TaPd in P4/nmm, (100) surface, 6.6 Å film by HSE06 → electron work function 3.90 eV
ordered Hf0.5Zr0.5VSe4 in C2/m, no. 12, nanosheet, 2 monolayers by r²SCAN+D3(BJ) → net magnetic moment μ 0.19 μB/atom
ordered SnS1.5Se0.5 in C2/m, no. 12, nanosheet, 2 monolayers by HSE06+D3 → electron affinity (EA) 4.95 eV
ordered Cs0.5K0.5PbBr3 in Amm2, no. 38 by EV93 (remark: doubtful) → relative permittivity εr (electronic contribution, averaged over directions) 3.697, n∞ (orientational average) 1.923
Pd16TaIn15 in Fm-3m, no. 225 by SOGGA → density of states within about 0.4 eV of the Fermi energy 0.436 states/eV per atom
WSTe, neutral S vacancy in a sheet, supercell size: 36 atoms by r2SCAN → electron affinity (EA) 4.12 eV
(10-11) RuPt surface in R-3m, no. 166, 9.3 Å slab by TM (remark: doubtful: it includes the strain energy of another functional's geometry) → surface energy 2.85 J/m^2
(100) Nb6NiCu surface in I4/mmm, no. 139, 11.6 Å slab by r2SCAN → electron work function 4.36 eV
D03 triiron aluminide, substitutional Sc impurity at the Al site, 1 out of 8 by mBEEF (remark: doubtful: it includes the strain energy of another functional's geometry) → energy of substitution 1.19 eV
TaNbW2Co6Ni6 in Imm2 by PBEsol → ΔEf -0.22 eV/atom
(001) ErAgTe2 surface in P-421m, no. 113, 9.4 Å slab by PBEsol+U → maximum spin magnetic moment on a single atom 2.915 μ_B
Cs2PdTe2 in Immm, no. 71 by HISS → calculated direct band gap 2.271 eV, hole effective mass mh* harmonically averaged over directions 0.625 m0
BaSr2FeO5 in Immm, (010) surface, 5.8 Å film by HSE06 → IP 5.71 eV
Pb6S2Se3Te in P-3m1, no. 164 by vdW-DF-cx → calculated largest gap near EF 0.432 eV, calculated energy of the lowest unoccupied state relative to the highest occupied state 0.432 eV
ordered Sc0.75In0.125Al0.125N in P-42m, no. 111, neutral Sc vacancy (site 2 of 3), 32-atom simulation cell, with respect to the elemental phases by PET-OMat-S+D3(BJ) (machine-learned potential) (remark: doubtful: the cell, or its vacuum, may be too small for this result) → E_form 9.34 eV
SnSeTe in C2/m, (100) surface, 5.8 Å film by HSE06 (remark: doubtful) → electron affinity (EA) 5.23 eV
scheelite-type samarium vanadate by r2SCAN → net magnetic moment μ 0.83 μB/atom
Rh2ZnGe in Fm-3m by PBEsol+DMFT → largest long-lived d-shell local moment in the paramagnetic state 0.059 μ_B, maximum short-time (τ = 0) d-shell moment 1.126 μ_B, quasiparticle mass renormalisation 1.085
(111) Ti6In2O surface in Fm-3m, no. 225, 4.8 Å slab by r²SCAN+rVV10 → electron work function 4.65 eV
RuRhNi2 in I-4m2, (100) surface, 7.2 Å film by r2SCAN → average nearest-neighbour interatomic distance 2.485 Å, slab thickness d between the centres of the outermost atoms 5.327 Å, shortest interatomic contact 2.440 Å
BaAuIn3 in I4mm, neutral Ba-on-In antisite (4-fold site), 25-atom cell by PBEsol → density of states within about 0.4 eV of the Fermi energy 0.421 states/eV per atom
Hg7STe6 in I-4m2, no. 119, substitutional Cu impurity at the Hg site (site 4 of 4), 1 out of 14 by r2SCAN → energy of substitution 0.42 eV
Sr3Ti2SnO9 in P-3m1, neutral Sr vacancy (site 2 of 2), 30-atom cell by LDA (remark: doubtful: the moment doesn't fit the electron count, so bands are partly filled on this k-mesh) → cell spin magnetic moment 0.782 μ_B, maximum spin magnetic moment on a single atom 0.086 μ_B
Pd7CuP2 in Fmmm, no. 69, substitutional Fe impurity at the Pd site (12-fold site), 1 out of 21 by r²SCAN+rVV10 → density of states within about 0.4 eV of the Fermi energy 0.492 states/eV per atom, spin polarisation in the vicinity of the Fermi level -9.52 %, cell spin magnetic moment 3.412 μ_B, maximum spin magnetic moment on a single atom 3.365 μ_B
BaMnFeP2 in I-4m2, no. 119, substitutional S impurity at the P site, 1 out of 10 by PBEsol → density of states within about 0.4 eV of the Fermi energy 0.878 states/eV per atom, spin polarisation in the vicinity of the Fermi level -18.85 %, maximum spin magnetic moment on a single atom 0.679 μ_B
Sr3Pt4Al4 in I-42m, no. 121, neutral antisite Al on the Pt sublattice, supercell size: 33 atoms by PBEsol → density of states within about 0.4 eV of the Fermi energy 0.455 states/eV per atom
(010) copper germanium selenide surface in Cmc21, no. 36, 10.1 Å slab by HISS → electron affinity (EA) 4.19 eV
Ba3V2O8 in R-3m, Na substituting for Ba (6-fold site), 1 in 6 by PBEsol → cell spin magnetic moment 1 μ_B, maximum spin magnetic moment on a single atom 0.220 μ_B
CsAu3Se2 in C2/m by r2SCAN → bulk modulus B 13 GPa
CsLaPbF6 in P321 by PBEsol → V/N 16.9 A^3/atom
Pt7Ag in Fm-3m, no. 225, neutral Pt vacancy (next to 2 Ag and 10 Pt), 32-atom supercell, Ag-rich conditions by SevenNet-0 (machine-learned potential) → E_form 0.92 eV
CdHgTe2 in P3m1, (11-20) surface, 11.5 Å film by r2SCAN → electron affinity (EA) 4.12 eV